crystal  space group  case  method  remark  result
ZnCdTe2  P3m1  -2% uniaxial strain along [11-20]  bond-order (force field)  without LO-TO splitting  top optical phonon 228 cm-1
Nb5Ti2  C2/m  -1% biaxial strain in the (001) plane  DFT (PBE)  -  density of states within about 0.2 eV of the Fermi level 1.555 states/eV per atom; energy relative to the unstrained cell 2.148 meV/atom; mean in-plane stress, positive in tension -1.993 GPa
PbIn4Te3  I4/mcm  -  WC  doubtful: it includes the strain energy of another functional's geometry  energy of formation -0.19 eV/atom
CoNiSi4  R-3m  +2% biaxial strain in the (10-10) plane  PET-MAD-S 1.6 (machine-learned potential)  -  energy relative to the unstrained cell 8.591 meV/atom; mean in-plane stress, positive in tension 5.271 GPa
InAuTe2  P3m1  -  r2SCAN meta-GGA  doubtful  mean Fermi velocity 3.262 10⁵ m/s
B2 PtTi  -  -  DFT (PBE)  -  density of states within about 0.2 eV of the Fermi level 1.465 states/eV per atom; mean Fermi velocity 3.782 10⁵ m/s
Cd5S4Te  I-4m2  -  r2SCAN meta-GGA  -  mean electron mass 0.13 m_e
Hf7Sr  Pmm2  +0.75% biaxial strain in the (001) plane  DFT (PBE)  -  calculated band gap 0.00 eV
MoS2  -  two-dimensional crystal, -0.8% uniaxial strain in its plane, at right angles to a shortest lattice vector  DFT (PBE)  -  electron affinity 4.25 eV
calcite-type FeCO3  -  -0.8% biaxial strain in the (0001) plane  DFT (PBE)  -  net moment 0.80 μB/atom
Pb4Sb2S5Te2  R-3m  -1.6% uniaxial strain along [1-100]  r²SCAN+rVV10  -  volume 27.6 Å³/atom
TiSiO4  Cmmm  -2% biaxial strain in the (001) plane  DFT (PBEsol)  -  energy relative to the unstrained cell 11.45 meV/atom; mean in-plane stress, positive in tension -9.882 GPa